At the r2SCAN+U level, Li$_{2}$ZnF$_{4}$ (#227) shows a density of 3.65 g/cm³.
According to r2SCAN meta-GGA, CuPt$_{2}$ScO$_{6}$ (#2) (remark: the magnetic order is undecided) has a net moment of 0.01 μB/atom.
At the r2SCAN+rVV10 level, FeSnSe$_{3}$ (#2) shows a calculated band gap of 0.27 eV.
At the r2SCAN meta-GGA level, Ta$_{6}$AuC$_{5}$ (#194) shows a shear modulus of 140 GPa and a Young's modulus of 361 GPa.
According to r2SCAN meta-GGA, Mn3Ni24Ge5 (Pm-3m) has a largest atomic moment of 3.57 μB, a magnetisation of 0.66 T, a size of the spin polarisation at Fermi level of 34 % and a lead of parallel spins over the best other order of 171 meV per magnetic atom.
According to r2SCAN+rVV10, Pb$_{2}$PoS (#166) has a shear modulus of 22 GPa and a Young's modulus of 58 GPa.
According to r2SCAN meta-GGA, Co$_{3}$Ni$_{2}$PdCu$_{4}$ (#123) has a shear modulus of 73 GPa and a Young's modulus of 193 GPa.
At the r2SCAN+rVV10 level, MgTiTe (#143) shows a calculated band gap of 0.00 eV.
At the r2SCAN meta-GGA level, Ca$_{2}$Y$_{2}$O$_{5}$ (#63) shows a volume of 14.1 Å³/atom.
According to r2SCAN meta-GGA, SrSc$_{3}$As$_{3}$ (#62) has a calculated band gap of 0.00 eV.
According to r2SCAN meta-GGA, Cd$_{3}$IrO$_{6}$ (#163) has an energy above competing phases of 38 meV/atom.
According to r2SCAN+rVV10, GeTeS (#15) has a calculated band gap of 0.83 eV.
According to r2SCAN meta-GGA, Cu9Co8Se16 (I-42m) has an energy of formation of -0.23 eV/atom.
At the r2SCAN meta-GGA level, W9Si (P42/mmc) shows an energy of formation of 0.10 eV/atom.
At the r2SCAN+rVV10 level, magnesium metavanadate (MgV$_{2}$O$_{6}$) (#64) shows a net moment of 0.00 μB/atom.
According to r2SCAN+rVV10, K3 Sb2 Sm1 (Ibam, No. 72) has an energy of formation of -0.79 eV/atom.